Calculated properties

* Zr diffusion in bulk Mo: r2SCAN (remark: this method missed its lab check) activation energy including any defect formation 4.34 eV